revPBE+D3(BJ) run on trigonal gallium aluminum phosphide GaAlP2(11-20) slab (space group P3m1), film thickness 11.7 Å finished: E_vac − E_CBM = 3.94 eV
r²SCAN+rVV10 run on hexagonal WSeTe (space group P-6m2), neutral W-on-Se antisite defect, 24-atom supercell, referenced to the pure elements (remark: doubtful: it includes the strain energy of another functional's geometry) finished: E_form = 6.09 eV
GGA-PBEsol run on rhombohedral Ga2In2P3As (space group R3m), Se-for-P substitution (next to 3 Ga and 1 In), 1 out of 12 (remark: doubtful) finished: substitution energy = 0.08 eV
vdW-DF2 run on tetragonal nickel boride Ni2B(101) slab (space group I4/mcm), film thickness 8.0 Å finished: DOS within ~0.2 eV of E_F = 0.602 states/eV per atom
GGA-PBE run on trigonal SnSi2Ge3(11-20) slab (space group P3m1), film thickness: 8.1 Å, termination: H finished: E_vac − E_CBM = 3.17 eV
PET-OMat-S (machine-learned potential) run on orthorhombic Cr2PAs (space group Pmn21) (remark: without LO-TO splitting) finished: ω_max(Γ) = 397 cm⁻¹
DFT-LDA run on rhombohedral AlBN2 (space group R3m), neutral B-on-Al antisite defect, 28-atom supercell, referenced to the pure elements (remark: doubtful: it includes the strain energy of another functional's geometry) finished: E_form = 0.22 eV
GGA-PBE run on C (space group Fd-3m), (111) surface, 6.2 Å film, hydrogen-capped finished: ionization potential = 3.83 eV